Within r²SCAN, BaN2 [C2/c] (uniaxially strained by -1.2% along [100]) is found to have a density of states within about 0.2 eV of the Fermi energy of 0.483 states/eV per atom, an E_strained − E_unstrained of 0.429 meV atom⁻¹ and a tension-positive uniaxial stress of -0.617 GPa. Within PBEsol, TiRuPtAl [P4mm] is found to have a density of states within about 0.2 eV of the Fermi energy of 0.517 states/eV per atom, an average v_F of 3.354 10⁵ m/s, an intraband plasma frequency ω_p (isotropic average) of 3.731 eV, an intraband plasma frequency ω_p (E ∥ ab) of 4.479 eV, a direction-averaged ρλ of 16.03 10⁻¹⁶ Ω m² and a resistivity–mean free path product in the basal plane of 11.37 10⁻¹⁶ Ω m². PdMnSi [P-62m] (at the lattice parameters of NbMnSi) was studied in PBE, where its density of states within about 0.2 eV of the Fermi energy equals 0.641 states/eV per atom, its spin polarization near E_F equals -44.44 % and its maximum local spin moment equals 2.605 μB. Within r²SCAN, Ru3Zr2N5 [R-3m] is found to have a density of states within about 0.2 eV of the Fermi energy of 0.360 states/eV per atom. Within PBEsol, Fe6CoPt [P4/mmm] is found to have a density of states within about 0.2 eV of the Fermi energy of 0.637 states/eV per atom, a spin polarization near E_F of -38.57 % and a maximum local spin moment of 2.691 μB. Within PBE, Sn2Ge3Pb3 [P3m1] (remark: doubtful) is found to have a density of states within about 0.2 eV of the Fermi energy of 0.294 states/eV per atom. Within PBE, Au4NiIn2Sn [Pmm2] (remark: doubtful: the k-mesh, or the interpolation on it, may be too coarse) is found to have a density of states within about 0.2 eV of the Fermi energy of 0.447 states/eV per atom. Ge2Ga2Te5 [P-3m1] (-2.4% biaxial strain parallel to (0001)) was studied in rVV10 (remark: doubtful: the k-mesh, or the interpolation on it, may be too coarse), where its density of states within about 0.2 eV of the Fermi energy equals 0.512 states/eV per atom. IrCu2 [P-3m1] was studied in PBEsol, where its density of states within about 0.2 eV of the Fermi energy equals 0.693 states/eV per atom. Within PBE+D3(BJ), BiVTe4 [P-6m2] is found to have a density of states within about 0.2 eV of the Fermi energy of 0.578 states/eV per atom, a spin polarization near E_F of -25.35 % and a maximum local spin moment of 0.840 μB. Ba2PbSnO6 [P4/mmm] was studied in optB88-vdW (remark: doubtful), where its density of states within about 0.2 eV of the Fermi energy equals 0.086 states/eV per atom. Within PBE, TiWO5 [Amm2] (-0.75% biaxial strain parallel to (100)) is found to have a density of states within about 0.2 eV of the Fermi energy of 0.085 states/eV per atom, an E_strained − E_unstrained of 2.530 meV atom⁻¹ and an average in-plane normal stress (+ tensile, − compressive) of -3.679 GPa.